First-principles data

Task: estimate the harmonic transition-state theory on optB88-vdW//rev-vdW-DF2 result for the Ru(acac)3* → Ru(CH₃C(O)CHC(CH₂)O)(acac)2* + H* step on ruthenium (10-15) bearing 5.9 adsorbed NH per nm² (1.69 nm² cell, acac: acetylacetonate) (remark: the same calculation in rev-vdW-DF2 missed its lab check on clean surfaces' barriers; the layer rearranges into a higher form than its reference, and a lower one may exist; the search may have missed a lower arrangement of the layer; may be too fast, as any rise to the separated fragments isn't counted).
Answer: log10 of the forward rate constant in s⁻¹ (200 °C) 6.9, log10 of the forward rate constant in s⁻¹ (300 °C) 7.9, log10 of the forward rate constant in s⁻¹ (400 °C) 8.6 and log10 of the reaction probability per collision from the gas (300 °C, if the layer doesn't block it) 0.0

Q: What does harmonic transition-state theory on RPBE//rev-vdW-DF2 give for the Al(C₂H₅)₃Cl* → Al(C₂H₅)₂Cl* + C₂H₅* step on Al-terminated D0₂₃ ZrAl₃(110)?
A: The log10 of the forward rate constant in s⁻¹ (200 °C) is 7.5, the log10 of the forward rate constant in s⁻¹ (300 °C) is 8.5, the log10 of the forward rate constant in s⁻¹ (400 °C) is 9.2 and the log10 of the backward rate constant in s⁻¹ (300 °C, per site at unit coverages) is 5.2.

Task: estimate the harmonic transition-state theory on optB88-vdW//rev-vdW-DF2 result for the reaction (CH3)2NNH2* → CH3N(CH2)NH2* + H* on Rh(111) precovered with 1.3 hfac per nm² (1.57 nm² cell, hfac: hexafluoroacetylacetonate) (remark: the same calculation in rev-vdW-DF2 missed its lab check on clean surfaces' barriers; may be too fast, as any rise to the separated fragments isn't counted).
Answer: log10 of the forward rate constant in s⁻¹ (200 °C) 5.5, log10 of the forward rate constant in s⁻¹ (300 °C) 6.8 and log10 of the forward rate constant in s⁻¹ (400 °C) 7.7

Task: estimate the harmonic transition-state theory on RPBE//rev-vdW-DF2 result for Al(CH₃)₃* → Al(CH₃)₂* + CH₃* on Br-precovered (7.7 nm⁻²) Al/Sc-terminated Al₃Sc(111) (1.16 nm² of surface per periodic cell) (remark: may be too fast, as any rise to the separated fragments isn't counted; the reactant is unbound in this method, so this means little).
Answer: log10 of the forward rate constant in s⁻¹ (200 °C) -20.8, log10 of the forward rate constant in s⁻¹ (300 °C) -15.5 and log10 of the forward rate constant in s⁻¹ (400 °C) -11.8

Task: estimate the harmonic transition-state theory on optB88-vdW//rev-vdW-DF2 result for Al(CH₃)₂Cl* + NiCl₂* -> Al(CH₃)₂Cl₂* + NiCl* on Al-terminated NiAl (100) (remark: the same calculation in rev-vdW-DF2 missed its lab check on barriers; only an estimate, as no saddle converged; further bonds break past the saddle).
Answer: log10 of the forward rate constant in s⁻¹ (200 °C, per site at unit coverages) 9.7, log10 of the forward rate constant in s⁻¹ (300 °C, per site at unit coverages) 10.3, log10 of the forward rate constant in s⁻¹ (400 °C, per site at unit coverages) 10.7 and log10 of the backward rate constant in s⁻¹ (300 °C, per site at unit coverages) 12.0

Task: estimate the harmonic transition-state theory on r²SCAN+rVV10//rev-vdW-DF2 result for the surface reaction Al(CH₃)₃Cl_ads → Al(CH₃)₃_ads + Cl_ads on single-crystal W(110) (remark: the same calculation in rev-vdW-DF2 missed its lab check on barriers; a bond is so stretched that an adsorbate may be little more than its pieces; only an estimate, as no saddle converged; further bonds break past the saddle).
Answer: log10 of the forward rate constant in s⁻¹ (200 °C) 10.0, log10 of the forward rate constant in s⁻¹ (300 °C) 10.4 and log10 of the forward rate constant in s⁻¹ (400 °C) 10.7

Q: What does harmonic transition-state theory on r²SCAN+rVV10//rev-vdW-DF2 give for CH₂CCHC(ads) → CH₂C(ads) + CHC(ads) on Ni₂Al₃(10-11) with Al termination (remark: the same calculation in rev-vdW-DF2 missed its lab check on barriers)?
A: The log10 of the forward rate constant in s⁻¹ (200 °C) is -3.9, the log10 of the forward rate constant in s⁻¹ (300 °C) is -0.9, the log10 of the forward rate constant in s⁻¹ (400 °C) is 1.3 and the log10 of the backward rate constant in s⁻¹ (300 °C, per site at unit coverages) is -1.0.

Task: estimate the harmonic transition-state theory on optB88-vdW//rev-vdW-DF2 result for the reaction Mo(PhMe)2* + O* → Mo(cyclo[C(CH2)CHCHCHCHCH])(PhMe)* + OH* on Mo(110) precovered with 9.1 O per nm² (1.75 nm² of surface per periodic cell) (remark: the same calculation in rev-vdW-DF2 missed its lab check on clean surfaces' barriers; includes a transfer of charge that depends on the cell, and is probably overstated; the barrier may be too high, as the path starts above the reactants' lowest state; may be too fast, as any rise to the separated fragments isn't counted).
Answer: log10 of the forward rate constant in s⁻¹ (200 °C, per site at unit coverages) -8.2, log10 of the forward rate constant in s⁻¹ (300 °C, per site at unit coverages) -4.7 and log10 of the forward rate constant in s⁻¹ (400 °C, per site at unit coverages) -2.3

Q: What does harmonic transition-state theory on rev-vdW-DF2 give for the reaction Ir(C2H4)2(acac)* → Ir(CH3C(O)CC(CH3)O)(C2H4)2* + H* on Ir(211) precovered with 4.4 Al per nm² (1.82 nm² cell, acac: acetylacetonate) (remark: this method missed its lab check on clean surfaces' barriers; an adsorbed state may be short-lived; the barrier may be far too high, as the path may not begin at the reactant's lowest pose; may be too fast, as any rise to the separated fragments isn't counted)?
A: The log10 of the forward rate constant in s⁻¹ (200 °C) is 9.5, the log10 of the forward rate constant in s⁻¹ (300 °C) is 10.3 and the log10 of the forward rate constant in s⁻¹ (400 °C) is 10.9.

Task: estimate the harmonic transition-state theory on r²SCAN+rVV10//rev-vdW-DF2 result for Si₃H₈* dissociation into SiH₃SiH₂SiH₂* and H* on the Si-terminated (112) surface of tetragonal WSi₂ with 6.4 preadsorbed Br atoms per nm² (1.24 nm² of surface per periodic cell) (remark: the same calculation in rev-vdW-DF2 missed its lab check on clean surfaces' barriers; the surface itself rearranges; the layer has a lower arrangement that the search missed; the layer rearranges into a higher form than its reference, and a lower one may exist; the saddle is mainly another motion than the bond's breaking).
Answer: log10 of the forward rate constant in s⁻¹ (200 °C) 0.4, log10 of the forward rate constant in s⁻¹ (300 °C) 2.3 and log10 of the forward rate constant in s⁻¹ (400 °C) 3.7

Q: What does harmonic transition-state theory on RPBE//rev-vdW-DF2 give for the reaction Hf(NH2)Br3* → HfBr3* + NH2* on Hf/N-terminated HfN(100)?
A: The log10 of the forward rate constant in s⁻¹ (200 °C) is -3.0, the log10 of the forward rate constant in s⁻¹ (300 °C) is -0.2, the log10 of the forward rate constant in s⁻¹ (400 °C) is 1.8 and the log10 of the backward rate constant in s⁻¹ (300 °C, per site at unit coverages) is 10.6.

Task: estimate the harmonic transition-state theory on rev-vdW-DF2 result for *Al(CH₃CH(CH₂)CH₃)3Cl → *Al(CH₃CH(CH₂)CH₃)3 + *Cl on IrAl(110) (Al/Ir termination) (remark: this method missed its lab check on barriers; a bond is so stretched that an adsorbate may be little more than its pieces; the saddle has no imaginary mode on a rigid slab; the barrier may be too low, as DFT didn't follow the whole path).
Answer: log10 of the forward rate constant in s⁻¹ (200 °C) 8.1, log10 of the forward rate constant in s⁻¹ (300 °C) 9.0 and log10 of the forward rate constant in s⁻¹ (400 °C) 9.6

Q: What does harmonic transition-state theory on r²SCAN+rVV10//rev-vdW-DF2 give for the reaction Al(CH3)2Cl* → Al(CH3)2* + Cl* on Al-terminated RuAl(100) precovered with 1.9 dmbd per nm² (1.61 nm² cell, dmbd: 2,3-dimethylbutadiene) (remark: the same calculation in rev-vdW-DF2 missed its lab check on clean surfaces' barriers; the barrier may be too high, as the path starts above the reactants' lowest state; the saddle has no imaginary mode on a rigid slab; may be too fast, as any rise to the separated fragments isn't counted)?
A: The log10 of the forward rate constant in s⁻¹ (200 °C) is 3.5, the log10 of the forward rate constant in s⁻¹ (300 °C) is 5.2, the log10 of the forward rate constant in s⁻¹ (400 °C) is 6.4 and the log10 of the reaction probability per collision from the gas (300 °C, if the layer doesn't block it) is 0.0.

Task: estimate the harmonic transition-state theory on RPBE//rev-vdW-DF2 result for the step MoO(OH)Cl₂* → MoOCl₂* + OH* on the tetragonal polymorph of MoSi₂, (110) facet, Mo/Si-terminated.
Answer: log10 of the forward rate constant in s⁻¹ (200 °C) 2.9, log10 of the forward rate constant in s⁻¹ (300 °C) 4.5, log10 of the forward rate constant in s⁻¹ (400 °C) 5.6 and log10 of the backward rate constant in s⁻¹ (300 °C, per site at unit coverages) 7.0

Q: What does harmonic transition-state theory on r²SCAN+rVV10//rev-vdW-DF2 give for COH* → CO* + H* on Al/Cu-terminated η2-CuAl(001) (axes b < c < a) (remark: the same calculation in rev-vdW-DF2 missed its lab check on barriers)?
A: The log10 of the forward rate constant in s⁻¹ (200 °C) is 5.2, the log10 of the forward rate constant in s⁻¹ (300 °C) is 6.6, the log10 of the forward rate constant in s⁻¹ (400 °C) is 7.5 and the log10 of the backward rate constant in s⁻¹ (300 °C, per site at unit coverages) is -2.5.

Task: estimate the harmonic transition-state theory on rev-vdW-DF2 result for the reaction PF* → F* + P* on Co/Si-terminated CoSi2(110) (remark: this method missed its lab check on barriers).
Answer: log10 of the forward rate constant in s⁻¹ (200 °C) 8.7, log10 of the forward rate constant in s⁻¹ (300 °C) 9.4, log10 of the forward rate constant in s⁻¹ (400 °C) 9.8 and log10 of the backward rate constant in s⁻¹ (300 °C, per site at unit coverages) -1.0

Q: What does harmonic transition-state theory on r²SCAN+rVV10//rev-vdW-DF2 give for the elementary step SiH₃N(CH₃)₂* → N(CH₃)₂* + SiH₃* over the Si termination of Mo₃Si(110) in the presence of preadsorbed chlorine (8.9 atoms/nm²) (1.35 nm² of surface per periodic cell) (remark: the same calculation in rev-vdW-DF2 missed its lab check on clean surfaces' barriers; the surface itself rearranges; the layer rearranges into a higher form than its reference, and a lower one may exist; may be too fast, as any rise to the separated fragments isn't counted)?
A: The log10 of the forward rate constant in s⁻¹ (200 °C) is -25.0, the log10 of the forward rate constant in s⁻¹ (300 °C) is -18.9, the log10 of the forward rate constant in s⁻¹ (400 °C) is -14.7 and the log10 of the reaction probability per collision from the gas (300 °C, if the layer doesn't block it) is -30.9.

Q: What does harmonic transition-state theory on r²SCAN+rVV10//rev-vdW-DF2 give for the reaction SiH2I2* → SiH2I* + I* on Si-terminated PtSi(011) (axes b < a < c) precovered with 6.3 I per nm² (1.58 nm² of surface per periodic cell) (remark: the same calculation in rev-vdW-DF2 missed its lab check on clean surfaces' barriers; the surface itself rearranges; the barrier may be too high, as the path starts above the reactants' lowest state; the layer rearranges into a higher form than its reference, and a lower one may exist)?
A: The log10 of the forward rate constant in s⁻¹ (200 °C) is -7.1, the log10 of the forward rate constant in s⁻¹ (300 °C) is -3.8, the log10 of the forward rate constant in s⁻¹ (400 °C) is -1.4 and the log10 of the backward rate constant in s⁻¹ (300 °C, per site at unit coverages) is 6.7.

Task: estimate the harmonic transition-state theory on RPBE//rev-vdW-DF2 result for the elementary step SiH₂I₂* → SiH₂I* + I* on δ-phase Ni₂Si(100) in the b < a < c axis setting (Ni termination) with Cl pre-adsorbed at 5.7 per nm² (1.05 nm² of surface per periodic cell) (remark: an adsorbed state may be short-lived; it may split as it lands).
Answer: log10 of the forward rate constant in s⁻¹ (200 °C) 7.6, log10 of the forward rate constant in s⁻¹ (300 °C) 8.4 and log10 of the forward rate constant in s⁻¹ (400 °C) 9.0

Task: estimate the harmonic transition-state theory on RPBE//rev-vdW-DF2 result for the splitting of surface-bound SiH₂I₂ into adsorbed SiH₂I and one iodine adatom on the silicon-terminated (10-12) face of NbSi₂ precovered with 16.3 fluorine atoms per square nanometer (1.53 nm² of surface per periodic cell) (remark: the surface itself rearranges; it may split as it lands; the layer has a lower arrangement that the search missed; the layer rearranges into a higher form than its reference, and a lower one may exist; may include a further rebuilding of the surface; only an estimate, as no saddle converged; the reactant is unbound in this method, so this means little).
Answer: log10 of the forward rate constant in s⁻¹ (200 °C) -17.0, log10 of the forward rate constant in s⁻¹ (300 °C) -11.8 and log10 of the forward rate constant in s⁻¹ (400 °C) -8.0

Task: estimate the harmonic transition-state theory on optB88-vdW//rev-vdW-DF2 result for the reaction Al(N(CH₃)₂)3* + CuI* → Al(N(CH₃)₂)3I* + Cu* on Al/Cu-terminated θ-CuAl₂(101) (remark: the same calculation in rev-vdW-DF2 missed its lab check on barriers; the path may rise further; only an estimate, as no saddle converged).
Answer: log10 of the forward rate constant in s⁻¹ (200 °C, per site at unit coverages) -0.4, log10 of the forward rate constant in s⁻¹ (300 °C, per site at unit coverages) 1.7, log10 of the forward rate constant in s⁻¹ (400 °C, per site at unit coverages) 3.1 and log10 of the backward rate constant in s⁻¹ (300 °C, per site at unit coverages) 6.0

Q: What does harmonic transition-state theory on rev-vdW-DF2 give for SiH₃Cl* dissociation to SiH₃* + Cl* on the (10-12) face of Si-terminated TaSi₂ carrying 7.9 CH₃ per nm² (1.53 nm² of surface per periodic cell) (remark: this method missed its lab check on clean surfaces' barriers; the surface itself rearranges; an adsorbed state may be short-lived; it may split as it lands; the layer has a lower arrangement that the search missed; the barrier may be far too high, as the path may not begin at the reactant's lowest pose; the saddle has no imaginary mode on a rigid slab; further bonds break past the saddle)?
A: The log10 of the forward rate constant in s⁻¹ (200 °C) is 3.1, the log10 of the forward rate constant in s⁻¹ (300 °C) is 4.7 and the log10 of the forward rate constant in s⁻¹ (400 °C) is 5.9.

Q: What does harmonic transition-state theory on optB88-vdW//rev-vdW-DF2 give for the reaction Ti(CH3)2* → Ti(CH2)(CH3)* + H* on Si/Ti-terminated Ti5Si3(0001) (remark: the same calculation in rev-vdW-DF2 missed its lab check on barriers; the program warned about an electronic state)?
A: The log10 of the forward rate constant in s⁻¹ (200 °C) is 6.6, the log10 of the forward rate constant in s⁻¹ (300 °C) is 7.7, the log10 of the forward rate constant in s⁻¹ (400 °C) is 8.5 and the log10 of the backward rate constant in s⁻¹ (300 °C, per site at unit coverages) is -0.1.

Q: What does harmonic transition-state theory on optB88-vdW//rev-vdW-DF2 give for the reaction Ti(CH3)2Cp2* → Ti(CH3)2(Cp)* + (Cp)* on Si-terminated C54-TiSi2(111) precovered with 5.5 I per nm² (1.82 nm² of surface per periodic cell) (remark: the same calculation in rev-vdW-DF2 missed its lab check on clean surfaces' barriers; the surface itself rearranges; DFT didn't follow the whole path; may be too fast, as any rise to the separated fragments isn't counted)?
A: The log10 of the forward rate constant in s⁻¹ (200 °C) is -2.3, the log10 of the forward rate constant in s⁻¹ (300 °C) is 0.3 and the log10 of the forward rate constant in s⁻¹ (400 °C) is 2.1.